DFT results

[vdW-DF-C09] AuCu4Ag2In2 (C2/m): DOS within ~0.2 eV of E_F = 0.269 states/eV per atom
[MACE-MPA-0 (machine-learned potential)] Pd2AuCuSn4 (P-3m1): compression modulus = 81 GPa
[DFT (r2SCAN)] CoPtO4 (I41md), no spin: average volume per atom = 9.8 Å³ per atom
[hybrid DFT (HSE06)] LiCd2GaS4 (I-4), +4.5% biaxial (001) strain at constant perpendicular cell length: theoretical E_g (direct) = 2.631 eV, harmonic mean of the directional hole effective masses = 0.642 m_0, ΔE vs. the undeformed cell = 29.82 meV per atom, mean in-plane normal stress in the tension-positive convention = 4.341 GPa